First-principles data

PBEsol ΔSCF on r2SCAN geometries predicts that a N vacancy in wurtzite aluminium nitride [P63mc, no. 186] (charge -1, atom: Al with 3 N at 1.90 to 1.94 Å, 1.9 Å from the defect) (remark: such values missed their lab check, which had only other elements; the ground state's spin is unsure) has a core-level Al 2p binding-energy shift (relative to the perfect crystal) of -1.17 eV.
r2SCAN ΔSCF predicts that interstitial H next to interstitial H in α-Al2O3 [R-3c] (charge +2, atom: Al with 6 O at 1.80 to 2.02 Å, part of the defect) (remark: such values missed their lab check, which had only other elements) has a core-level Al 2p binding-energy shift (relative to the perfect crystal) of 1.03 eV, an initial-state part of the Al 2p shift (relative to the perfect crystal) of 1.10 eV and a final-state (screening) part of the Al 2p shift (relative to the perfect crystal) of -0.07 eV.